HfO$_2$($\bar{1}$11) (monoclinic, fluorinated, F coverage 18.3 nm⁻²), surface Hf atom (bonded to 3 O and 4 F, and to N of the adsorbate; 2.2 Å below the adsorbate-free surface's top heavy atom) beside intact adsorbed N2H4, θ = 0.76 nm⁻² by HSE06 ΔSCF on r2SCAN+rVV10 geometries (remark: its lab check passed, but had no case like this; the surface is metastable, as it has a lower form; a bond of the surface opens; less sure for a transition metal in a compound) -> ΔBE(Hf 4f7/2) vs. the substrate peak 0.91 eV